Calculated properties

Crystal  Symmetry  Functional  Remark  Result  experiment
SrTiSi4N7  P63mc  r²SCAN  -  magnetic moment per atom 0.08 μB per atom  -
LaCo9Si4  I4/mcm, tetragonal  r²SCAN  -  modulus of rigidity 78 GPa; Young's modulus (Y) 206 GPa  -
IrOF4  P-1, triclinic  r²SCAN  -  density 5.42 g/cm³; cohesive energy per atom 3.66 eV atom⁻¹  -
InSn2Sb  Pmmn, orthorhombic  r2SCAN+rVV10  -  V/N 35.0 A^3/atom  -
Cr2V2O2(BO4)(PO4)  C2  HSE06  -  average altermagnetic splitting ⟨ΔE⟩ from HSE06 0.080 eV  -
Ag2TeO2  R-3m, rhombohedral  r2SCAN+rVV10  -  density 6.51 g/cm³; E_hull (compound itself excluded from the hull) 152 meV/atom; cohesive energy per atom 3.43 eV atom⁻¹  -
IrV2O7  Pnna, orthorhombic  r2SCAN+rVV10  -  formation energy -1.98 eV atom⁻¹  -
VMoC  P21/c  r²SCAN  -  formation energy -0.38 eV atom⁻¹  -
Ba2Mn2Ni5ZnGe2As2  I4/mmm, tetragonal  r²SCAN  -  magnetic moment per atom 0.00 μB per atom  -
BAsO3Se  P-1, triclinic  r2SCAN+rVV10  -  density 3.96 g/cm³; E_hull (compound itself excluded from the hull) 42 meV/atom; cohesive energy per atom 5.01 eV atom⁻¹  -
LuScCl4  P-3m1, trigonal  r2SCAN+rVV10  the magnetic order is undecided  maximum local magnetic moment 0.52 Bohr magnetons; spontaneous magnetization 0.00 T; energy of the lowest non-ferromagnetic order relative to the ferromagnetic state -2 meV per magnetic atom  -
SnMoSe5  P1  r2SCAN+rVV10  -  formation energy -0.48 eV atom⁻¹  -
PbAl2O4  Ama2  r²SCAN  -  magnetic moment per atom 0.00 μB per atom  -
RuO2  P21/m  r²SCAN  -  formation energy -0.97 eV atom⁻¹  RuO2 (tetragonal, P42/mnm): formation enthalpy -305 kJ/mol (298 K)
CaIn2O2  Cm, monoclinic  r²SCAN  -  density 5.66 g/cm³; E_hull (compound itself excluded from the hull) 118 meV/atom; cohesive energy per atom 4.31 eV atom⁻¹; total DOS at the Fermi energy 0.08 per eV per atom  -
FeBSe3  C2/m, monoclinic  r2SCAN+rVV10  -  density 5.54 g/cm³; E_hull (compound itself excluded from the hull) 144 meV/atom; cohesive energy per atom 4.02 eV atom⁻¹; total DOS at the Fermi energy 0.26 per eV per atom  -
Nb2OTe2  P-1, triclinic  r2SCAN+rVV10  -  magnetic moment per atom 0.00 μB per atom  -
LaMn2SnBi5  P21/m, monoclinic  r2SCAN+rVV10  -  V/N 28.6 A^3/atom  -
CuV2O4  C2/c, monoclinic  r2SCAN+U  -  maximum local magnetic moment 1.47 Bohr magnetons  -
Cd7CoCr22S40  C2, monoclinic  r²SCAN  -  maximum local magnetic moment 3.21 Bohr magnetons; spontaneous magnetization 0.57 T; energy of the lowest non-ferromagnetic order relative to the ferromagnetic state -8 meV per magnetic atom  -
SrFe2OS2  Pmmn, orthorhombic  r²SCAN  -  V/N 18.7 A^3/atom  -
MnFe2O4(10-10)  R-3, rhombohedral  r2SCAN+U  -  ionization potential (IP) 5.56 eV  -
Mg2Nb3W5  Cmcm  r²SCAN  -  density 11.58 g/cm³; E_hull (compound itself excluded from the hull) 32 meV/atom; cohesive energy per atom 6.27 eV atom⁻¹; total DOS at the Fermi energy 0.43 per eV per atom  -
TlAuS2  P4/mbm, tetragonal  r²SCAN  -  bulk modulus 33 GPa  -